First-principles data

r2SCAN ΔSCF gives Ti substituting for Ga in InGaZnO₄ (space group #10) (Ga and Zn ordered in rows, charge +1, atom: O with 1 Ti at 1.81 Å and 2 Zn at 2.00 Å, 1.8 Å from the defect) (remark: such values missed their lab check) an O 1s binding energy shift with respect to the corresponding site in the pristine bulk of 0.45 eV, an O 1s binding energy minus its site-averaged value in the defect-free lattice of 0.52 eV, an O 1s initial-state CLS vs. the equivalent site in defect-free bulk of 0.67 eV and a final-state relaxation contribution to the O 1s BE shift from the perfect-lattice value at the same site of -0.22 eV.